Crystal & Symmetry & Functional & Result \\
\hline
intermetallic SrCoZn$_2$Ga & No. 123 & r²SCAN & unscreened Drude plasma frequency ħω_p 2.39 eV; lowest principal unscreened plasma frequency 2.31 eV; lowest plasmon excitation energy 12.68 eV; opaque-surface solar absorptance α$_{sol}$ 53 %; fraction of daylight transmitted by a 10-nm-thick film 21 %; hyperbolic spectral bandwidth Δ(ħω) 0.00 eV \\
Zr2ZnSb & P21/m & r²SCAN & unscreened Drude plasma frequency ħω_p 3.42 eV; lowest principal unscreened plasma frequency 2.56 eV; lowest plasmon excitation energy 16.39 eV; opaque-surface solar absorptance α$_{sol}$ 50 %; fraction of daylight transmitted by a 10-nm-thick film 28 %; hyperbolic spectral bandwidth Δ(ħω) 0.00 eV \\
LaPt$_2$SnSb (lanthanum platinum tin antimonide) & No. 129 & r²SCAN & unscreened Drude plasma frequency ħω_p 4.67 eV; lowest principal unscreened plasma frequency 4.30 eV; lowest plasmon excitation energy 13.03 eV; opaque-surface solar absorptance α$_{sol}$ 47 %; fraction of daylight transmitted by a 10-nm-thick film 29 %; hyperbolic spectral bandwidth Δ(ħω) 0.00 eV \\
Sr$_2$Pt$_6$AlP (strontium platinum aluminum phosphide) & No. 166 & r²SCAN & unscreened Drude plasma frequency ħω_p 2.83 eV; lowest principal unscreened plasma frequency 1.55 eV; opaque-surface solar absorptance α$_{sol}$ 46 %; fraction of daylight transmitted by a 10-nm-thick film 26 %; hyperbolic spectral bandwidth Δ(ħω) 0.00 eV; average interband ε₂ between 800 and 2500 nm 28 \\
intermetallic ScRh$_3$ & No. 221 & r²SCAN & unscreened Drude plasma frequency ħω_p 5.98 eV; lowest plasmon excitation energy 9.65 eV; plasmonic FOM (−Re ε/Im ε) at 633 nm 0.96; opaque-surface solar absorptance α$_{sol}$ 29 %; fraction of daylight transmitted by a 10-nm-thick film 21 %; average interband ε₂ between 800 and 2500 nm 61 \\
MgRh$_2$Ge (magnesium rhodium germanide) & No. 225 & r²SCAN & unscreened Drude plasma frequency ħω_p 4.41 eV; lowest plasmon excitation energy 19.57 eV; opaque-surface solar absorptance α$_{sol}$ 49 %; fraction of daylight transmitted by a 10-nm-thick film 27 %; average interband ε₂ between 800 and 2500 nm 20 \\
intermetallic BaPdIn & No. 198 & r²SCAN & unscreened Drude plasma frequency ħω_p 2.94 eV; lowest plasmon excitation energy 9.14 eV; plasmonic FOM (−Re ε/Im ε) at 633 nm 0.16; opaque-surface solar absorptance α$_{sol}$ 48 %; fraction of daylight transmitted by a 10-nm-thick film 34 %; average interband ε₂ between 800 and 2500 nm 19 \\
intermetallic Y$_2$Au$_3$Ga & No. 25 & r²SCAN & unscreened Drude plasma frequency ħω_p 4.30 eV; lowest principal unscreened plasma frequency 3.80 eV; lowest plasmon excitation energy 12.22 eV; plasmonic FOM (−Re ε/Im ε) at 633 nm 0.57; opaque-surface solar absorptance α$_{sol}$ 38 %; fraction of daylight transmitted by a 10-nm-thick film 40 % \\
Y3Bi2Se & P-3m1 & r²SCAN+rVV10 & unscreened Drude plasma frequency ħω_p 3.26 eV; lowest principal unscreened plasma frequency 2.37 eV; lowest plasmon excitation energy 15.17 eV; interband threshold energy E$_{ib}$ 0.33 eV; opaque-surface solar absorptance α$_{sol}$ 60 %; fraction of daylight transmitted by a 10-nm-thick film 34 % \\
intermetallic Cu$_8$ZnAl$_2$ & No. 2 & r²SCAN & unscreened Drude plasma frequency ħω_p 8.48 eV; lowest principal unscreened plasma frequency 8.31 eV; lowest plasmon excitation energy 13.54 eV; plasmonic FOM (−Re ε/Im ε) at 633 nm 4.3; opaque-surface solar absorptance α$_{sol}$ 20 %; fraction of daylight transmitted by a 10-nm-thick film 55 % \\
Sc3PSe2 & Immm & r²SCAN & unscreened Drude plasma frequency ħω_p 4.38 eV; lowest principal unscreened plasma frequency 2.89 eV; lowest plasmon excitation energy 1.81 eV; width Δ(ħω) of the transparency band above the plasmon 0.00 eV; opaque-surface solar absorptance α$_{sol}$ 56 %; fraction of daylight transmitted by a 10-nm-thick film 68 % \\
RhPd$_2$Sb$_4$ (rhodium palladium antimonide) & No. 12 & r²SCAN & unscreened Drude plasma frequency ħω_p 4.88 eV; lowest principal unscreened plasma frequency 3.60 eV; lowest plasmon excitation energy 16.79 eV; plasmonic FOM (−Re ε/Im ε) at 633 nm 0.25; opaque-surface solar absorptance α$_{sol}$ 37 %; fraction of daylight transmitted by a 10-nm-thick film 22 % \\
intermetallic YRuIn$_4$ & No. 51 & r²SCAN & unscreened Drude plasma frequency ħω_p 3.38 eV; lowest principal unscreened plasma frequency 3.04 eV; lowest plasmon excitation energy 12.62 eV; plasmonic FOM (−Re ε/Im ε) at 633 nm 0.01; opaque-surface solar absorptance α$_{sol}$ 44 %; fraction of daylight transmitted by a 10-nm-thick film 20 % \\
intermetallic TaVWMo & No. 216 & r²SCAN & unscreened Drude plasma frequency ħω_p 7.38 eV; lowest plasmon excitation energy 15.26 eV; opaque-surface solar absorptance α$_{sol}$ 35 %; fraction of daylight transmitted by a 10-nm-thick film 18 %; average interband ε₂ between 800 and 2500 nm 29 \\
Ti$_5$NbSb$_2$ (titanium niobium antimonide) & No. 115 & r²SCAN & unscreened Drude plasma frequency ħω_p 2.47 eV; lowest plasmon excitation energy 18.16 eV; plasmonic FOM (−Re ε/Im ε) at 633 nm 0.08; opaque-surface solar absorptance α$_{sol}$ 42 %; fraction of daylight transmitted by a 10-nm-thick film 22 %; hyperbolic spectral bandwidth Δ(ħω) 0.00 eV \\
intermetallic Ag$_4$Au$_3$Sn & No. 71 & r²SCAN & unscreened Drude plasma frequency ħω_p 7.31 eV; lowest principal unscreened plasma frequency 6.50 eV; plasmonic FOM (−Re ε/Im ε) at 633 nm 2.1; opaque-surface solar absorptance α$_{sol}$ 21 %; fraction of daylight transmitted by a 10-nm-thick film 38 %; hyperbolic spectral bandwidth Δ(ħω) 0.00 eV \\